First-principles data

crystal & symmetry & functional & polycrystalline transverse sound velocity [km s⁻¹] & θ_D from the mean sound velocity [K] & experimental value \\
\hline
ordered K2NaAlAs0.5P1.5 & Cm, no. 8 & PET-OMat-S (machine-learned potential) & 2.657 & 294.0 & - \\
HfSnSi2O8 & I-4m2 & MACE-MPA-0+D3(BJ) (machine-learned potential) & 3.934 & 592.0 & - \\
Nb8CN7 & P-3m1, no. 164 & SevenNet-0 (machine-learned potential) & 3.480 & 524.1 & - \\
In2ZnTeSe3 & Cm, no. 8 & PET-OMat-S (machine-learned potential) & 1.766 & 187.4 & - \\
Nb3V & Fm-3m & PET-OMAD-S (machine-learned potential) & 1.457 & 194.2 & Nb0.75V0.25 (alloy, Im-3m): Debye temperature = 278 K (calorimetric) \\
OsBe3Mn4Ti8 & Pm-3m, no. 221 & GGA-PBE & 2.980 & 420.2 & - \\
Ga2AlN3 & Cmc21, no. 36 & GGA-PBEsol & 4.607 & 684.1 & - \\
La8Sn5Pb & I-4 & MACE-MPA-0 (machine-learned potential) & 1.863 & 190.3 & - \\
ordered Si0.125Ge0.875 & P-43m, no. 215 & PET-OMat-S (machine-learned potential) & 3.075 & 352.9 & - \\
PbCsBr2Cl & P4/mmm, no. 123 & GGA-PBEsol & 1.414 & 139.1 & - \\
ordered AlGaP0.5Sb0.5Bi & C2, no. 5 & PET-MAD-S 1.6 (machine-learned potential) & 2.317 & 252.2 & - \\
ordered Li2Zn0.5Cd0.5Cl4 & F-43m, no. 216 & GGA-PBEsol & 2.110 & 258.9 & - \\
BiRb2AsO6 & Fm-3m, no. 225 & MACE-MPA-0 (machine-learned potential) & 2.725 & 360.7 & - \\
ordered Hf0.5Ti0.5VO4 & P1, no. 1 & MACE-MPA-0 (machine-learned potential) & 3.565 & 533.7 & - \\
GaAlIn2Sc2N6 & Pm, no. 6 & MACE-MPA-0+D3(BJ) (machine-learned potential) & 4.243 & 634.4 & - \\
CdSr3F8 & Pm-3m, no. 221 & PET-MAD-S 1.6 (machine-learned potential) & 2.580 & 346.4 & - \\
ZnLiPTeSe3 & P1, no. 1 & PET-OMAD-S (machine-learned potential) & 1.578 & 177.8 & - \\
SnGe2CSi8 & Cm & PET-OMat-S (machine-learned potential) & 3.851 & 468.5 & - \\
AlIn3Sc2N6 & C2/m, no. 12 & GGA-PBEsol & 4.177 & 613.1 & - \\
ordered HfSn0.25Ge0.25Si0.5O4 & P-4m2, no. 115 & SevenNet-l3i5 (machine-learned potential) & 3.216 & 471.9 & - \\
PbSnCdCl6 & P312, no. 149 & PET-OMat-S (machine-learned potential) & 1.552 & 168.2 & - \\
Co10AgPd3 & Pm & MACE-MPA-0 (machine-learned potential) & 2.962 & 423.1 & - \\
BaCo2AsPO8 & R3 & MACE-MPA-0 (machine-learned potential) & 2.829 & 394.5 & - \\
Zr2BiNaO6 & C2/m, no. 12 & GGA-PBE & 2.497 & 318.8 & - \\
ordered Sc0.6Al0.1In0.3N & Pm, no. 6 & PET-MAD-S 1.6 (machine-learned potential) & 4.792 & 703.0 & - \\
ordered Hf0.5Ti0.5B2 & Immm, no. 71 & PET-OMAD-S (machine-learned potential) & 5.236 & 818.4 & - \\
ordered K0.25Na0.75InTe2 & P422, no. 89 & PET-OMAD-S (machine-learned potential) & 1.325 & 140.7 & - \\
ordered Cs0.25Rb0.75AsO2 & Pm, no. 6 & MACE-MPA-0+D3(BJ) (machine-learned potential) & 1.518 & 185.0 & - \\
ordered CdSnAs1.5P0.5 & C2, no. 5 & GGA-PBE & 2.142 & 232.8 & - \\
ordered Cd0.5Zn0.5Sn0.5Ge0.5O3 & R3, no. 146 & GGA-PBE & 2.357 & 335.3 & - \\
HfTi2Si3C6 & Cm & PET-MAD-S 1.6+D3(BJ) (machine-learned potential) & 4.151 & 603.1 & - \\
ordered Mg0.5Zn0.5In2O4 & F-43m, no. 216 & SevenNet-0 (machine-learned potential) & 2.830 & 399.4 & - \\